First-principles data

crystal & symmetry & system & functional & remark & result \\
\hline
wurtzite InP & P63mc & Pd on In's site & r²SCAN, against HSE06's band edges & - & donor ionization energy ΔE$_{D}$ from the conduction band edge 1.25 eV; acceptor energy level E$_{A}$ measured from the top of the valence band 0.72 eV; distance of the deepest charge transition level from the closer band edge 0.70 eV \\
BeP$_{4}$Si$_{2}$Zn & I$\bar{4}$ & nickel in an interstitial position (Ni$_{i}$) & r²SCAN, against HSE06's band edges & - & donor ionization energy ΔE$_{D}$ from the conduction band edge 1.59 eV; distance of the deepest charge transition level from the closer band edge 0.38 eV \\
rhombohedral AlBiO$_{3}$ & - & palladium in an interstitial position (Pd$_{i}$) & r²SCAN, against HSE06's band edges & - & donor ionization energy ΔE$_{D}$ from the conduction band edge 0.93 eV; distance of the deepest charge transition level from the closer band edge 1.28 eV \\
GaAl3P4 & P-43m & Ga vacancy & r²SCAN, against HSE06's band edges & - & donor ionization energy ΔE$_{D}$ from the conduction band edge 1.31 eV; acceptor energy level E$_{A}$ measured from the top of the valence band 1.01 eV; defect PL peak position 1.21 eV; classical capture barrier 1.53 eV \\
α-aluminium oxide & R$\bar{3}$c & substitutional rhodium impurity at the aluminum site (Rh$_{Al}$) & r²SCAN, against HSE06's band edges & - & donor ionization energy ΔE$_{D}$ from the conduction band edge 6.15 eV; acceptor energy level E$_{A}$ measured from the top of the valence band 5.58 eV; distance of the deepest charge transition level from the closer band edge 2.51 eV; defect PL peak position 4.08 eV; classical capture barrier 2.78 eV \\
bixbyite indium sesquioxide & Ia$\bar{3}$ & sulfur in an interstitial position (S$_{i}$) & r²SCAN, against HSE06's band edges & - & donor ionization energy ΔE$_{D}$ from the conduction band edge 0.41 eV \\
Al2CTe & I-42d & interstitial Be & a hydrogen-like model (on r²SCAN's band mass) & a hydrogen-like estimate & donor ionization energy ΔE$_{D}$ from the conduction band edge 0.03 eV; distance of the deepest charge transition level from the closer band edge 0.10 eV \\
MgSiO3 & Pbcn & interstitial Mg & r²SCAN, against HSE06's band edges & - & donor ionization energy ΔE$_{D}$ from the conduction band edge 1.63 eV; distance of the deepest charge transition level from the closer band edge 1.63 eV \\
ZnHfN2 & P3m1 & interstitial Si & r²SCAN, against HSE06's band edges & - & donor ionization energy ΔE$_{D}$ from the conduction band edge 0.63 eV; distance of the deepest charge transition level from the closer band edge 0.83 eV \\
BaSiO$_{3}$ (barium metasilicate) & P2$_{1}$2$_{1}$2$_{1}$ & substitutional antimony impurity at the silicon site (Sb$_{Si}$) & r²SCAN, against HSE06's band edges & - & donor ionization energy ΔE$_{D}$ from the conduction band edge 3.20 eV; acceptor energy level E$_{A}$ measured from the top of the valence band 3.21 eV; distance of the deepest charge transition level from the closer band edge 3.18 eV \\
IrO$_{6}$Sc$_{3}$ & R$\bar{3}$ & rhodium in an interstitial position (Rh$_{i}$) & r²SCAN, against HSE06's band edges & - & donor ionization energy ΔE$_{D}$ from the conduction band edge 2.71 eV; acceptor energy level E$_{A}$ measured from the top of the valence band 1.47 eV; distance of the deepest charge transition level from the closer band edge 1.58 eV \\
Bi$_{4}$Se$_{7}$Si & P$\bar{3}$m1 & zinc in an interstitial position (Zn$_{i}$) & a hydrogen-like model (on r²SCAN+rVV10's band mass) & a hydrogen-like estimate & donor ionization energy ΔE$_{D}$ from the conduction band edge 0.00 eV; distance of the deepest charge transition level from the closer band edge 0.00 eV \\
SeTe & P1 & aluminum in an interstitial position (Al$_{i}$) & a hydrogen-like model (on r²SCAN+rVV10's band mass) & a hydrogen-like estimate & donor ionization energy ΔE$_{D}$ from the conduction band edge 0.00 eV \\
Sb2AsS2 & C2/m & interstitial Ni & r²SCAN+rVV10, against HSE06's band edges & - & donor ionization energy ΔE$_{D}$ from the conduction band edge 0.44 eV; distance of the deepest charge transition level from the closer band edge 0.20 eV \\
Ag2GeSeS2 & Cmc21 & Pd on Ag's site & r²SCAN, against HSE06's band edges & - & donor ionization energy ΔE$_{D}$ from the conduction band edge 1.00 eV; distance of the deepest charge transition level from the closer band edge 0.46 eV; dopant acceptor level above the VBM 1.22 eV \\
chalcopyrite zinc germanium diphosphide & I$\bar{4}$2d & substitutional manganese impurity at the germanium site (Mn$_{Ge}$) & r²SCAN, against HSE06's band edges & - & donor ionization energy ΔE$_{D}$ from the conduction band edge 1.69 eV; acceptor energy level E$_{A}$ measured from the top of the valence band 0.67 eV; distance of the deepest charge transition level from the closer band edge 0.73 eV; defect PL peak position 1.07 eV; classical capture barrier 3.22 eV \\